DFT results

At the DFT-r2SCAN level, Hf6SnSi (Pm-3) (on the lattice of Hf6WSi) shows a polycrystalline Poisson's ratio ν (Hill average) of 0.317, an isotropic aggregate VP of 4.048 km/s, a transverse sound velocity vt of the polycrystalline aggregate of 2.095 km/s and a θD from the mean sound velocity of 257.8 K. According to DFT-PBEsol, VSi (P213) has a polycrystalline Poisson's ratio ν (Hill average) of 0.294, an isotropic aggregate VP of 7.863 km/s, a transverse sound velocity vt of the polycrystalline aggregate of 4.244 km/s and a θD from the mean sound velocity of 601.0 K. According to DFT-PBEsol, Sc6Ga2N (Fm-3m) has a polycrystalline Poisson's ratio ν (Hill average) of 0.220, an isotropic aggregate VP of 6.185 km/s, a transverse sound velocity vt of the polycrystalline aggregate of 3.704 km/s and a θD from the mean sound velocity of 463.7 K. According to DFT-r2SCAN, NbSb (P213) has a polycrystalline Poisson's ratio ν (Hill average) of 0.275, an isotropic aggregate VP of 5.242 km/s, a transverse sound velocity vt of the polycrystalline aggregate of 2.920 km/s and a θD from the mean sound velocity of 356.2 K. According to DFT-PBEsol, NbCoNiAl (F-43m) has a polycrystalline Poisson's ratio ν (Hill average) of 0.389, an isotropic aggregate VP of 5.920 km/s, a transverse sound velocity vt of the polycrystalline aggregate of 2.527 km/s and a θD from the mean sound velocity of 363.1 K. According to DFT-PBEsol, Cs2SnF6 (Fm-3m) has a polycrystalline Poisson's ratio ν (Hill average) of 0.330, an isotropic aggregate VP of 2.276 km/s, a transverse sound velocity vt of the polycrystalline aggregate of 1.147 km/s and a θD from the mean sound velocity of 138.7 K. According to PBE0, Be3HgSe4 (P-43m) has a polycrystalline Poisson's ratio ν (Hill average) of 0.284, an isotropic aggregate VP of 4.616 km/s, a transverse sound velocity vt of the polycrystalline aggregate of 2.536 km/s and a θD from the mean sound velocity of 310.8 K. According to WC, perovskite-type LaRh3B has a polycrystalline Poisson's ratio ν (Hill average) of 0.328, an isotropic aggregate VP of 5.285 km/s, a transverse sound velocity vt of the polycrystalline aggregate of 2.674 km/s and a θD from the mean sound velocity of 360.1 K.